DFT results

orthorhombic WVTaN3 in No. 38 was studied in LDA, where its DOS within ~0.2 eV of E_F equals 0.409 states/eV per atom. Cu2PbSnTe4 in I-4 (+2.4% biaxial strain in the (100) plane, other dimensions held) was studied in PBE+D3, where its DOS within ~0.2 eV of E_F equals 0.584 states/eV per atom, its strain energy per atom equals 10.31 meV atom⁻¹ and its average in-plane stress (σ_xx + σ_yy)/2 (tensile > 0) equals 1.893 GPa. Within LDA, hexagonal MoSnSe4 in No. 187 (on the lattice of SnMoS4) is found to have a DOS within ~0.2 eV of E_F of 0.358 states/eV per atom. Within LDA, tetragonal NbHfSr2O6 in No. 123 is found to have a DOS within ~0.2 eV of E_F of 0.211 states/eV per atom. Fe2Co4ZnSi in R-3m was studied in WC (remark: doubtful), where its DOS within ~0.2 eV of E_F equals 0.286 states/eV per atom and its spin polarization ratio near the Fermi energy equals 54.90 %. T′-PdLa2O4 was studied in PBEsol, where its DOS within ~0.2 eV of E_F equals 0.254 states/eV per atom. rhombohedral AlZn in No. 166 (+3% biaxial strain in the (0001) plane) was studied in LDA, where its DOS within ~0.2 eV of E_F equals 0.286 states/eV per atom and its mean Fermi speed equals 14.41 10⁵ m/s. orthorhombic Ni3Pd in No. 65 was studied in PBE, where its DOS within ~0.2 eV of E_F equals 1.586 states/eV per atom, its spin polarization ratio near the Fermi energy equals -78.88 % and its largest single-site spin moment (m_max) equals 0.762 Bohr magnetons.